| crystal | symmetry | method | calculated direct QP gap (G₀W₀+SOC) [eV] | calculated energy of the minimum direct gap above E$_g$ in G₀W₀ with SO coupling [eV] |
|---|---|---|---|---|
| orthorhombic PbIBr (lead bromide iodide) | Pnma, No. 62 | G₀W₀@r2SCAN (with r2SCAN's spin-orbit coupling added) | 3.30 | 0.13 |
| orthorhombic CdBiO$_2$I | Amm2, No. 38 | G₀W₀@r2SCAN (with r2SCAN's spin-orbit coupling added) | 2.90 | 0.11 |
| rock salt cesium fluoride | - | G₀W₀@r2SCAN (with r2SCAN's spin-orbit coupling added) | 9.42 | 0.38 |
| monoclinic Cd$_2$CsSe$_3$ | C2, No. 5 | G₀W₀@r2SCAN (with r2SCAN's spin-orbit coupling added) | 2.61 | 0.00 |
| Cs2Pt3S4 | Fmmm | G₀W₀@r2SCAN (with r2SCAN's spin-orbit coupling added) | 2.86 | 0.14 |
| tetragonal HgCs$_2$F$_4$ | I4/mmm, No. 139 | G₀W₀@r2SCAN (with r2SCAN's spin-orbit coupling added) | 6.39 | 1.60 |
| LuOCl | R-3m | G₀W₀@r2SCAN (with r2SCAN's spin-orbit coupling added) | 7.14 | 0.16 |
| trigonal K$_2$SeBr$_6$ (potassium hexabromoselenate) | P$\bar{3}$, No. 147 | G₀W₀@r2SCAN (with r2SCAN's spin-orbit coupling added) | 3.37 | 0.21 |
| tetragonal Mg$_2$Tl$_3$F$_7$ | I4/mmm, No. 139 | G₀W₀@r2SCAN (with r2SCAN's spin-orbit coupling added) | 6.04 | 0.02 |
| CaWO4 | I41/a | G₀W₀@r2SCAN (with r2SCAN's spin-orbit coupling added) | 6.52 | 0.00 |
| monoclinic BiTeI (bismuth telluroiodide) | C2/m, No. 12 | G₀W₀@r2SCAN (with r2SCAN's spin-orbit coupling added) | 1.23 | 0.16 |
| rhombohedral RbTaF$_6$ (rubidium hexafluorotantalate) | R$\bar{3}$m, No. 166 | G₀W₀@r2SCAN (with r2SCAN's spin-orbit coupling added) | 11.03 | 0.07 |